Calculated properties

r2SCAN+rVV10 run on Fe1 H4 Mn1 O4 [#10], Al dopant on a Mn site, site fraction 1/4 (remark: not the ground state) finished: calculated largest energy gap near the Fermi level = 1.103 eV, calculated energy gap between occupied and unoccupied states = 0.000 eV
PBE+D3 run on ordered In0.75Ga0.25Te0.5Se0.5 [#156] finished: calculated largest energy gap near the Fermi level = 0.210 eV, calculated energy gap between occupied and unoccupied states = 0.210 eV
PBEsol run on In3AlO6 [R3], neutral Al-on-In antisite (site 1 of 3), 40-atom cell finished: calculated largest energy gap near the Fermi level = 1.414 eV, calculated energy gap between occupied and unoccupied states = 1.414 eV
PBE run on Ge2N2O [Cm], neutral N vacancy, 30-atom cell finished: calculated largest energy gap near the Fermi level = 1.238 eV, calculated energy gap between occupied and unoccupied states = 0.191 eV